Simulation summary

With r²SCAN, we obtain for HfAg₄F₁₀ (I4/m, No. 87) an Ag-site V_zz of -10.9 ×10²¹ V/m², an EFG asymmetry (Ag) of 0.38, a Hf-site V_zz of -1.22 ×10²¹ V/m², an EFG asymmetry (Hf) of 0.00, a magnitude of C_Q(Hf) of 99.8 MHz and a Hf NQR frequency ν_NQR (highest line) of 21.4 MHz.
Calculations on CaAsO₃ (Cmcm, No. 63) with r²SCAN yield a lightness (L*) of 68, a CIELAB red-green coordinate a* of 0.00, a CIE b* of 1 and a C* of 1.
With r2SCAN+rVV10, we obtain for AgTi2Te4 (P-1) a magnetic moment per atom of 0.00 μB per atom.
With r²SCAN, we obtain for Cu₄OF₆ (P1, No. 1) a magnetic moment per atom of 0.09 μB per atom.
With r²SCAN, we obtain for SnRhCuS₄ (Imma, No. 74) an electron density-of-states effective mass of 1.2 m_0, an effective density of states for electrons at room temperature of 3.4e+19 cm⁻³, an energy separation to the next conduction band of 0.00 eV, a valence-band hole effective mass of 0.97 m_0, an effective hole mass for density of states calculations of 1.7 m_0 and a hole effective density of states (Nv) at room temperature of 5.7e+19 cm⁻³.
With r²SCAN, we obtain for Ga₂Rh₄MgY (P4/mmm, No. 123) an occupation n_4p per Ga atom of 2.2 and a DOS-weighted average of E − E_F over occupied Ga 4p states of -3.37 eV.
Calculations on VAuGa2 (P4/mmm) with r²SCAN yield a bandgap calculated with spin–orbit coupling (SOC) of 0.00 eV.
Calculations on PtPd₃LaB (P6/mmm, No. 191) with r²SCAN yield a Re(ε) at 633 nm of 1.4 and an absorptive part ε_2 of the complex permittivity for 633 nm light of 22.